At the optB88-vdW level, TiSi3O8 (P2/m) (+1% biaxial strain in the (001) plane) shows a hole effective mass (harmonic mean over directions) of 1.565 m_0, an energy difference ΔE with respect to the unstrained lattice of 2.463 meV/atom and a mean in-plane stress (negative in compression) of 4.459 GPa.

According to BEEF-vdW, Zn$_{3}$Mg$_{3}$S$_{4}$Te$_{2}$ (P3m1) (remark: doubtful: the gap is so narrow that the bands may be inverted) has a hole effective mass (harmonic mean over directions) of 0.418 m_0.

At the HSE06+D3 level, CO$_{2}$ (Pbcn) (remark: doubtful) shows a hole effective mass (harmonic mean over directions) of 3.579 m_0.

At the DFT-LDA level, Ca$_{4}$Mg$_{2}$As$_{2}$BiSb (Cm) (uniaxial [001] strain of +1%) shows a hole effective mass (harmonic mean over directions) of 0.352 m_0.

According to HSE06+D3(BJ), As$_{4}$Se$_{2}$S$_{3}$ (C2/c) (uniaxial [100] strain of -2.4%) (remark: doubtful) has a hole effective mass (harmonic mean over directions) of 0.424 m_0.

At the DFT (PBEsol) level, CdBe$_{4}$Te$_{5}$ (P3m1) shows a hole effective mass (harmonic mean over directions) of 0.417 m_0.

At the LMBJ level, K2CdCl4 (C2/m) (remark: doubtful) shows a hole effective mass (harmonic mean over directions) of 1.808 m_0.

At the DFT (PBEsol) level, SrS3 (Aea2) (-2.4% biaxial strain in the (001) plane) shows a hole effective mass (harmonic mean over directions) of 0.661 m_0, an energy difference ΔE with respect to the unstrained lattice of 4.937 meV/atom and a mean in-plane stress (negative in compression) of -1.352 GPa.

According to DFT (PBEsol), CoAuNa$_{2}$O$_{4}$ (Pm) ((100) biaxial strain, ε$_{∥}$ = +2%, ε$_{⊥}$ = 0) (remark: doubtful) has a hole effective mass (harmonic mean over directions) of 4.452 m_0.

At the DFT (r2SCAN) level, GaZnF$_{5}$ (Immm) (uniaxial [100] strain of +1.5%) shows a hole effective mass (harmonic mean over directions) of 1.791 m_0 and a stress along the uniaxial loading direction (positive for tension) of 3.123 GPa.

At the DFT (PBEsol) level, Ga$_{6}$PAs$_{5}$ (R3) shows a hole effective mass (harmonic mean over directions) of 0.114 m_0 and a median optical excitation energy of 3.714 eV.

At the DFT (r2SCAN) level, Li2CdTe2 (P21/m) (remark: doubtful) shows a hole effective mass (harmonic mean over directions) of 0.492 m_0.

At the hybrid DFT (HSE06) level, delafossite InCuO$_{2}$ (+3% shear, axes [1$\bar{1}$00] and [11$\bar{2}$0]) (remark: doubtful) shows a hole effective mass (harmonic mean over directions) of 2.219 m_0.

According to rSCAN, KCsTeSe (P3m1) has a hole effective mass (harmonic mean over directions) of 1.848 m_0.

At the r2SCAN+D3(BJ) level, BiNO$_{2}$F$_{6}$ (Cmmm) (remark: doubtful) shows a hole effective mass (harmonic mean over directions) of 3.856 m_0.

According to hybrid DFT (HSE06), TiMnF$_{6}$ (P$\bar{1}$) ((010) in-plane biaxial strain of -3%) (remark: doubtful) has a hole effective mass (harmonic mean over directions) of 1.962 m_0.